Crystal; Space group; Functional; ΔHf [eV/atom]; experimental value
Ta3Ni4Rh2Ga3; I4/mmm; DFT-r2SCAN; -0.47; -
8H-SiC; -; DFT-r2SCAN; -0.30; SiC (β, F-43m): formation enthalpy = -65.27 kJ/mol (298.15 K)
tetragonal AgCuBr4; P4_2/m; r2SCAN+rVV10; -0.23; -
orthorhombic MgV2Rh5Pd4; Pmm2; DFT-r2SCAN; -0.38; -
Na2BiF6; P42/mnm; DFT-r2SCAN; -2.58; -
tetragonal Cs2BiCrF6; I4/mmm; r2SCAN+U; -2.63; -
monoclinic Li2Ti2O5; P2/m; DFT (LDA); -3.07; -
tetragonal Mg2Ga5; I4/mmm; DFT-PBE; -0.12; formation enthalpy = -69.3 kJ/mol (referred to solid Mg and solid Ga)
tetragonal SmPd2P2; I4/mmm; DFT-r2SCAN; -1.05; -
rhombohedral Na2MnCl6; R-3; DFT-r2SCAN; -1.56; -
α-NaMnO2; C2/m; DFT-PBE; -1.72; -
CsNiCl3; Pm-3m; r2SCAN+U; -1.51; -